DFT results

With HSE06 on r2SCAN geometries, we obtain for Ni dopant on the Si lattice site at the Shockley partial with 90° between its line and Burgers vector in Si (silicon) (Fd-3m) (Burgers vector 1/6⟨112⟩, line along ⟨110⟩, glide plane (111), core structure: glide set, with the double-period reconstruction, one defect per 15.4 Å of line) (remark: not checked against measurements) a thermodynamically stable defect charge state at the core, midgap Fermi level of 0.00 e, a most stable charge state in the bulk with the Fermi level at mid-gap of -1 e, an ε(0/-1) − E_VBM,bulk at the core of 0.66 eV, an ε(-1/-2) − E_VBM,bulk at the core of 0.88 eV, a charge transition level ε(+1/0) in the bulk, relative to the VBM of 0.12 eV and a charge transition level ε(0/-1) in the bulk, relative to the VBM of 0.57 eV.
With DD-PBE0 on r2SCAN geometries, we obtain for amorphous Si4O5N2 with one added Li atom (Fermi level at mid-gap) (remark: not checked against measurements; a learned potential made the glass) a thermodynamically stable charge state of 1 e.
Calculations on Li dissolved interstitially in a-Si:H with 10% H (Fermi level at mid-gap) with r²SCAN (remark: not checked against measurements; a learned potential made the glass) yield a thermodynamically stable charge state of 1 e.
With HSE06 on r2SCAN geometries, we obtain for the Ge vacancy at the perfect screw dislocation in Ge (Fd-3m) (Burgers vector 1/2⟨110⟩, line along ⟨110⟩, core structure: glide set, reconstructed with a double period, one defect per 16.1 Å of line) (remark: not checked against measurements; an electronic state is unsure) a thermodynamically stable defect charge state at the core, E_F at 48% of the band gap above the VBM of 0.00 e, a most stable charge state in the bulk with the Fermi level 48% of the way up the gap of -2 e, a charge transition level ε(0/-1) in the bulk, relative to the VBM of 0.23 eV, a charge transition level ε(-1/-2) in the bulk, relative to the VBM of 0.34 eV and a charge transition level ε(-2/-3) in the bulk, relative to the VBM of 0.56 eV.
Calculations on an extra K atom in organosilicate glass (SiCOH) with one methyl group to three Si (Fermi level at mid-gap) with r2SCAN+rVV10 on r2SCAN geometries (remark: not checked against measurements; the glass is a bond-switching model) yield a thermodynamically stable charge state of 1 e.
Calculations on As substituting for N at a c-type threading screw dislocation (TSD) in GaN (gallium(III) nitride) (P63mc) (Burgers vector [0001], line along [0001], lowest core structure found, one defect per 10.4 Å of line) with HSE06 on r2SCAN geometries (remark: not checked against measurements) yield a thermodynamically stable defect charge state at the core, midgap Fermi level of 2 e, a most stable charge state in the bulk with the Fermi level at mid-gap of 0.00 e, an ε(+2/+1) − E_VBM,bulk at the core of 1.62 eV, an ε(+1/0) − E_VBM,bulk at the core of 1.89 eV and a charge transition level ε(+1/0) in the bulk, relative to the VBM of 0.36 eV.
With r²SCAN, we obtain for interstitial In in organosilicate glass (SiCOH) with a CH3/Si ratio of 2/3 (Fermi level at mid-gap) (remark: not checked against measurements; the glass is a bond-switching model) a thermodynamically stable charge state of 1 e.
With DD-PBE0 on r2SCAN geometries, we obtain for amorphous ZrSiO4 with one added Cu atom (Fermi level at mid-gap) (remark: not checked against measurements; a learned potential made the glass) a thermodynamically stable charge state of 1 e.